## trigonal Pb3Hg3Se2Te4 (space group P3m1)
GGA-PBEsol results
cell volume per atom: 37.7 Å^3/atom

## orthorhombic SnSi5Ge6 (space group Pmm2), ε_[010] = +1.5%, uniaxial
GFN1-xTB (tight binding) results
calculated band gap: 0.19 eV